[LAK on r²SCAN geometries] a-InGaZnO4 obtained at a quenching rate of 3 K ps⁻¹, Zn atom (bonded to 4 O; 3.70 Å from the defect) at an O vacancy holding one H (charge -1; as H on metal; the missing O was bonded to 2 Ga and 2 Zn; nearest metals Ga at 1.6 Å, Zn at 1.7 Å, Zn at 2.0 Å, Ga at 2.5 Å and Zn at 3.4 Å) (remark: such values missed their lab check; a learned potential made the glass; it may ionize in a larger cell; metals trap two of the electrons, and in HSE06 such forms are almost never as stable as charge +1; the sign means little, as η is near 1): ⁶⁷Zn quadrupole coupling constant (C_Q) = 37.1 MHz
[LAK on r²SCAN geometries] a-Ga-Zn-O (cation ratio Ga:Zn = 1:1), Zn atom (bonded to 5 O at 1.90 to 2.40 Å), melt-quench model no. 5, without defects (remark: such values missed their lab check; a learned potential made the glass): ⁶⁷Zn quadrupole coupling constant (C_Q) = 28.1 MHz
[r2SCAN] a-Ga-Zn-O (cation ratio Ga:Zn = 1:2), Zn atom (with a share of the trapped electrons; neighbours O at 1.98, 2.01 and 2.09 Å; nearest metal Ga at 2.46 Å; 1.54 Å from the defect) at an O vacancy (charge 0; the missing O was bonded to 1 Ga and 2 Zn; nearest metals Ga at 1.5 Å, Zn at 1.5 Å, Zn at 1.9 Å, Ga at 3.0 Å and Zn at 3.3 Å) (remark: such values missed their lab check; a learned potential made the glass): ⁶⁷Zn quadrupole coupling constant (C_Q) = 20.4 MHz, quadrupolar asymmetry parameter ηQ = 0.66
[HSE06 on r²SCAN geometries] amorphous In-Zn oxide (In:Zn = 2:1), Zn atom (bonded to 5 O; to 4 O without the defect; 3.82 Å from the defect) at interstitial H (charge +1; as a hydroxyl; nearest metals Zn at 2.4 Å, Zn at 2.5 Å, Zn at 2.5 Å, In at 2.8 Å and Zn at 2.9 Å) (remark: such values missed their lab check; a learned potential made the glass): ⁶⁷Zn quadrupole coupling constant (C_Q) = 21.0 MHz
[LAK on r²SCAN geometries] In-Ga-Zn oxide (amorphous, 2:1:3 metal atomic ratio), Zn atom (bonded to 4 O; 3.77 Å from the defect) at an O vacancy with one H 3.7 Å away (charge +1; as H on metal; the missing O was bonded to 3 In and 2 Zn; the metals nearest to the vacant site are Zn at 2.2 Å, In at 2.2 Å, In at 2.3 Å, In at 2.5 Å and Zn at 2.5 Å) (remark: such values missed their lab check; a learned potential made the glass): ⁶⁷Zn quadrupole coupling constant (C_Q) = -18.0 MHz
[r²SCAN with semicore states] amorphous Ga-Zn oxide (Ga:Zn = 1:5), Zn atom (bonded to 4 O at 1.84 to 2.46 Å), defect-free, quenched sample 4 (remark: such values missed their lab check; a learned potential made the glass): ⁶⁷Zn quadrupole coupling constant (C_Q) = 48.1 MHz
[r2SCAN] a-In-Zn-O (cation ratio In:Zn = 5:1), Zn atom (bonded to 4 O; 2.91 Å from the defect) at interstitial H (charge +1; as a hydroxyl; nearest metals In at 2.5 Å, In at 2.6 Å, In at 2.7 Å, In at 2.8 Å and Zn at 2.9 Å) (remark: such values missed their lab check; a learned potential made the glass): ⁶⁷Zn quadrupole coupling constant (C_Q) = -22.8 MHz, quadrupolar asymmetry parameter ηQ = 0.81
[r²SCAN with semicore states] amorphous Ga-Zn oxide (Ga:Zn = 5:1), Zn atom (bonded to 4 O at 1.95 to 2.02 Å), defect-free, quenched sample 6 (remark: such values missed their lab check; a learned potential made the glass): ⁶⁷Zn quadrupole coupling constant (C_Q) = -10.6 MHz
[HSE06 on r²SCAN geometries] a-In-Zn-O (cation ratio In:Zn = 1:5), Zn atom (bonded to 4 O; to 5 O without the defect; 3.32 Å from the defect) at an O vacancy holding two H (charge 0; as two H on metals; the missing O was bonded to 2 In and 2 Zn; nearest metals Zn at 1.9 Å, In at 2.2 Å, In at 2.5 Å, Zn at 2.7 Å and Zn at 3.6 Å) (remark: such values missed their lab check; a learned potential made the glass): ⁶⁷Zn quadrupole coupling constant (C_Q) = 26.1 MHz
[HSE06 on r²SCAN geometries] a-Ga-Zn-O (cation ratio Ga:Zn = 2:1), Zn atom (bonded to 4 O; 3.36 Å from the defect) at interstitial H (charge -1; as H on metal; nearest metals Zn at 1.6 Å, Ga at 1.9 Å, Ga at 2.9 Å, Ga at 2.9 Å and Ga at 3.0 Å) (remark: such values missed their lab check; a learned potential made the glass; usually not the lowest form at this charge): ⁶⁷Zn quadrupole coupling constant (C_Q) = 26.1 MHz
[HSE06 on r²SCAN geometries] amorphous In-Zn oxide (In:Zn = 1:2), Zn atom (bonded to 4 O; 3.97 Å from the defect) at an O vacancy holding one H (charge +1; as H on metal; the missing O was bonded to 4 Zn; nearest metals Zn at 1.9 Å, Zn at 1.9 Å, Zn at 2.4 Å, Zn at 3.1 Å and Zn at 3.2 Å) (remark: such values missed their lab check; a learned potential made the glass): ⁶⁷Zn quadrupole coupling constant (C_Q) = 25.3 MHz
[r2SCAN] amorphous In-Ga-Zn oxide (In:Ga:Zn = 1:1:2), Zn atom (bonded to 5 O; 3.77 Å from the defect) at interstitial H (charge -1; as H on metal; nearest metals Ga at 1.7 Å, Zn at 1.8 Å, Zn at 2.3 Å, Ga at 2.4 Å and Ga at 3.5 Å) (remark: such values missed their lab check; a learned potential made the glass; usually not the lowest form at this charge): ⁶⁷Zn quadrupole coupling constant (C_Q) = 24.6 MHz, quadrupolar asymmetry parameter ηQ = 0.84
[r2SCAN] amorphous In-Ga-Zn oxide (In:Ga:Zn = 1:2:1), Zn atom (bonded to 5 O; 2.87 Å from the defect) at an O vacancy holding two H (charge +2; as one H on metal and a hydroxyl; the missing O was bonded to 2 Ga and 1 Zn; nearest metals Ga at 1.6 Å, Zn at 2.7 Å, Ga at 2.8 Å, Ga at 2.8 Å and Ga at 3.1 Å) (remark: such values missed their lab check; a learned potential made the glass): ⁶⁷Zn quadrupole coupling constant (C_Q) = -26.6 MHz, quadrupolar asymmetry parameter ηQ = 0.39
[r2SCAN] In-Ga-Zn oxide (amorphous, 1:1:4 metal atomic ratio), Zn atom (bonded to 4 O; 3.74 Å from the defect) at an O vacancy holding one H (charge -1; as H on metal; the missing O was bonded to 1 In, 1 Ga and 2 Zn; nearest metals Ga at 1.9 Å, Zn at 2.1 Å, In at 2.4 Å, Zn at 2.6 Å and In at 3.3 Å) (remark: such values missed their lab check; a learned potential made the glass; it may ionize in a larger cell; metals trap two of the electrons, and in HSE06 such forms are almost never as stable as charge +1): ⁶⁷Zn quadrupole coupling constant (C_Q) = 15.7 MHz, quadrupolar asymmetry parameter ηQ = 0.78
[r2SCAN] In-Ga-Zn oxide (amorphous, 3:1:2 metal atomic ratio), Zn atom (bonded to 4 O; 3.68 Å from the defect) at interstitial H (charge +1; as a hydroxyl; nearest metals Zn at 2.4 Å, In at 2.5 Å, Zn at 2.7 Å, In at 2.8 Å and Ga at 2.8 Å) (remark: such values missed their lab check; a learned potential made the glass): ⁶⁷Zn quadrupole coupling constant (C_Q) = -15.4 MHz, quadrupolar asymmetry parameter ηQ = 0.48
[LAK on r²SCAN geometries] In-Ga-Zn oxide (amorphous, 1:3:6 metal atomic ratio), Zn atom (bonded to 4 O; 1.72 Å from the defect) at an O vacancy (charge +2; the missing O was bonded to 1 Ga and 3 Zn; nearest metals Zn at 1.7 Å, Ga at 2.3 Å, Ga at 2.6 Å, Zn at 2.8 Å and Zn at 2.8 Å) (remark: such values missed their lab check; a learned potential made the glass; includes a lasting rearrangement of the glass): ⁶⁷Zn quadrupole coupling constant (C_Q) = 39.1 MHz
[HSE06 on r²SCAN geometries] In-Ga-Zn oxide (amorphous, 5:1:6 metal atomic ratio), Zn atom (bonded to 4 O; 3.27 Å from the defect) at an O vacancy with one H 2.6 Å away (charge -1; as H on metal; the missing O was bonded to 2 In and 2 Zn; the metals nearest to the vacant site are In at 1.6 Å, In at 1.9 Å, Zn at 2.6 Å, Zn at 2.7 Å and Zn at 2.9 Å) (remark: such values missed their lab check; a learned potential made the glass; it may ionize in a larger cell; metals trap two of the electrons, and in HSE06 such forms are almost never as stable as charge +1): ⁶⁷Zn quadrupole coupling constant (C_Q) = 21.9 MHz
[HSE06 on r²SCAN geometries] amorphous In-Zn oxide (In:Zn = 1:3), Zn atom (bonded to 4 O; 3.31 Å from the defect) at an O vacancy with one H 3.4 Å away (charge -1; as H on metal; the missing O was bonded to 3 In and 1 Zn; the metals nearest to the vacant site are In at 1.7 Å, Zn at 2.0 Å, Zn at 2.2 Å, Zn at 2.7 Å and Zn at 3.0 Å) (remark: such values missed their lab check; a learned potential made the glass; it may ionize in a larger cell; metals trap two of the electrons, and in HSE06 such forms are almost never as stable as charge +1): ⁶⁷Zn quadrupole coupling constant (C_Q) = 16.2 MHz